DFT results

ωB97X-D3(BJ) run on the product complex of the gas-phase ligand exchange VCl4 + AlH(CH3)2 → VHCl3 + Al(CH3)2Cl, doublet finished: V–Cl separation for the bond that undergoes scission in the reaction = 2.37 angstrom, V–Cl Mayer BO (bond cleaved in the reaction) = 0.67, Al–H separation for the bond that undergoes scission in the reaction = 4.16 angstrom, Al–H Mayer BO (bond cleaved in the reaction) = 0.00, r_V–H (bond formed during the reaction) = 1.58 angstrom, V–H Mayer BO (bond made in the reaction) = 0.93